Computed values

Within r²SCAN, orthorhombic Y2Pt5Cu5 (Pmmm) is found to have an Im ε_inter at ħω = 3 eV of 10 and an Im ε_inter at ħω = 5 eV of 6.8. Within r²SCAN, trigonal BaRuV2O8 (P-3) is found to have a barium electric field gradient (Vzz) of -8.50 ×10²¹ V/m², an electric field gradient asymmetry η at the barium nucleus of 0.21, a Ba NQCC (absolute value) of 48.5 MHz, a highest nuclear quadrupole resonance frequency of barium of 24.4 MHz, a ruthenium electric field gradient (Vzz) of 15.2 ×10²¹ V/m² and an electric field gradient asymmetry η at the ruthenium nucleus of 0.16. Within r²SCAN+rVV10, orthorhombic AgBiPtTe3 (Pnma) is found to have a number of 5d electrons per platinum atom in filled states of 9.0, an EF-referenced center of mass of the occupied Pt 5d partial DOS of -3.91 eV, a number of 5s electrons per tellurium atom in filled states of 1.9, an EF-referenced center of mass of the occupied Te 5s partial DOS of -11.74 eV, a number of 5p electrons per tellurium atom in filled states of 4.3 and an EF-referenced center of mass of the occupied Te 5p partial DOS of -3.37 eV. Within r²SCAN+U, monoclinic CoO2 (C2/m) is found to have a number of 3d electrons per cobalt atom in filled states of 7.0, an EF-referenced center of mass of the occupied Co 3d partial DOS of -3.58 eV, a number of 2p electrons per oxygen atom in filled states of 4.8 and an EF-referenced center of mass of the occupied O 2p partial DOS of -3.76 eV.